DFT results

We ran HSE06 on r²SCAN+rVV10 geometries on bulk wz-Zn0.67Mg0.33O (ordered alloy with zigzag chains of the rarer cation, stress-free) (remark: not checked against measurements) and found that its calculated band-gap energy is 3.5 eV. We ran DD-r²SCAN on Na_Hf in baddeleyite-type HfO2 (spin-polarized, total moment 0 μB at charge state -1 and 1 μB at charge state -2) (remark: one charge is never the lowest (negative U)) and found that its mass-weighted lattice relaxation ΔQ between the -1 and -2 charge states is 7.03 amu^½ Å and its largest shift in atomic position between the relaxed -1 and -2 charge states is 1.51 Å. We ran optB88-vdW//rev-vdW-DF2 on the reaction RuO3(OH)* → RuO4* + H* on Ru(0001) (remark: the same calculation in rev-vdW-DF2 missed its lab check) and found that its activation energy (Ea) relative to the adsorbed reactant state is 0.97 eV. We ran r²SCAN-D4//ωB97X-D3(BJ) on the gas-phase ion-pair formation e⁻ + CoMe2 → CoMe⁺ + CH3⁻ + e⁻ (remark: not checked against measurements) and found that its thermochemical threshold Eth(0 K) is 9.67 eV. When the gas-phase reaction MoOF4 + Si(OH)(OSiH3)3 → MoO(OH)F3 + SiF(OSiH3)3 (second reactant: a molecular model of a lone silanol; surface modeled: silica) is calculated with ωB97M-V//ωB97X-D3(BJ), the Eckart tunneling correction factor for the highest transition state at 100 °C is 1, the Eckart tunneling correction factor for the highest transition state at 200 °C is 1, the Eckart tunneling correction factor for the highest transition state at 300 °C is 1 and the Eckart tunneling correction factor for the highest transition state at 400 °C is 1. When the polar Pca2₁ phase of Hf0.5Zr0.5O2 with 6.25 cat.% Ge (Hf15Zr15Ge2O64 SQS (one configuration), (111) film strained biaxially by 0%, collective polarization reversal, anions crossing the cation planes, Pbcm-mediated) is calculated with r²SCAN+rVV10, the volume per cation at the transition state is 32.69 Å³ and the calculated band-gap energy (at the transition state) is 4.1 eV. We ran r²SCAN ΔSCF on r²SCAN+rVV10 geometries on a surface Al atom (bonded to 3 N, and to Cl of the adsorbate; 1.8 Å below the adsorbate-free surface's top heavy atom) beside reacted AlCl3 (split into AlCl2 (on Al and F) and Cl (on Al)) on (0001) surface of AlN with three fluorine atoms for every four outermost aluminum atoms (1.00 nm⁻² coverage) (remark: its lab check passed, but had no case like this; the slab has an unscreened polarization field; the slab's own field lowers the top's lines by roughly 0.55 eV against the substrate's; other products may be lower) and found that its aluminum 2p3/2 core-electron binding energy shift (ΔCEBE) from the same level in the substrate is 0.34 eV and its initial-state component of the Al 2p3/2 binding energy shift with respect to the substrate line is 0.23 eV. When a Zn atom (neighbours O at 1.91, 1.95, 2.03 and 2.03 Å; H at 1.78 Å; nearest metal In at 2.91 Å; 1.78 Å from the defect) at an O vacancy holding two H (charge +1; as two H on metals; the missing O was bonded to 3 In and 1 Zn; nearest metals In at 2.0 Å, Zn at 2.1 Å, In at 2.3 Å, In at 2.5 Å and Zn at 3.6 Å) in a-InGaZnO (In:Ga:Zn = 2:1:2) is calculated with DFT-r2SCAN (remark: a learned potential made the glass; the structure isn't a minimum in HSE06; the isotropic part lacks core polarization; this form is never the stable one in HSE06), the isotropic value of the ⁶⁷Zn hyperfine A tensor is -54.9 MHz, the ⁶⁷Zn hyperfine tensor eigenvalue closest to zero is -36.5 MHz, the ⁶⁷Zn hyperfine principal value (intermediate in magnitude) is -59.5 MHz and the ⁶⁷Zn hyperfine coupling Azz (largest-magnitude principal value) is -68.7 MHz.